First-principles data

- Y3Ni4Ga4 intermetallic [Immm, no. 71]: r2SCAN meta-GGA plasma energy ħω_p 4.42 eV, RMS Fermi velocity 4.49 ×10⁵ m/s, electrical resistivity times electron MFP 11.8 ×10⁻¹⁶ Ω m², minimum plasma energy ħω_p 3.44 eV, largest principal plasma frequency 4.98 eV, ρλ product along the best axis 8.88 ×10⁻¹⁶ Ω m²
- VCoP [Pnma]: r2SCAN meta-GGA main component V_zz of the EFG tensor at V 2.12 ×10²¹ V/m², asymmetry parameter of the electric field gradient at V 0.90, abs(C_Q) for V 2.66 MHz, highest nuclear quadrupole resonance frequency of vanadium 0.521 MHz, main component V_zz of the EFG tensor at Co 0.96 ×10²¹ V/m², asymmetry parameter of the electric field gradient at Co 0.41
- Si3As4 [P-43m]: HSE06 hybrid DFT calculated smallest direct gap 1.02 eV, bandgap calculated with spin–orbit coupling (SOC) 0.92 eV
- La4N3F [Cmmm, no. 65]: r2SCAN meta-GGA (ρλ)_max (worst transport axis) 19.7 ×10⁻¹⁶ Ω m²